| Crystal | Method | Remark | Result |
|---|---|---|---|
| NbN/AlN (6 ML)/GaN at +0% strain with In in channel plane 3 | PBE | planes in order from the GaN | carrier density per unit area 16.5 10¹²/cm²; average barrier height 1.63 eV; minimum buckling height of the nitride planes 0.58 Å; 2D electron gas depth 5.92 Å; subband spacing 0.935 eV |
| NbC/(AlN)_13/GaN stack with ε = +0% and In at channel plane 5 | LDA | planes in order from the GaN | carrier density per unit area 26.7 10¹²/cm²; minimum buckling height of the nitride planes 0.54 Å; 2D electron gas depth 9.35 Å |
| HfN on nitride planes Al·Al·Al·Al·In·Al on GaN at +0% strain, In in channel plane 5 | PBE | planes in order from the GaN | carrier density per unit area 6.76 10¹²/cm²; minimum buckling height of the nitride planes 0.57 Å; 2D electron gas depth 10.3 Å; subband spacing 0.565 eV |
| TiN gate/9 ML AlN barrier/GaN channel stack (strain +0%, In in channel plane 3) | PBE | planes in order from the GaN | carrier density per unit area 20.4 10¹²/cm²; minimum buckling height of the nitride planes 0.58 Å; 2D electron gas depth 5.86 Å; subband spacing 0.941 eV |
| TiC/(AlN)_13/GaN stack with ε = +0% and In at channel plane 2 | PBE | planes in order from the GaN | carrier density per unit area 18.1 10¹²/cm²; average barrier height 2.18 eV; minimum buckling height of the nitride planes 0.58 Å; 2D electron gas depth 3.85 Å; subband spacing 0.814 eV |
| TaC/(AlN)_10/GaN heterostructure (ε = −2.2%, In position: channel plane 5) | LDA | planes in order from the GaN | carrier density per unit area 14.8 10¹²/cm²; average barrier height 2.26 eV; minimum buckling height of the nitride planes 0.58 Å; 2D electron gas depth 10.0 Å; subband spacing 0.986 eV |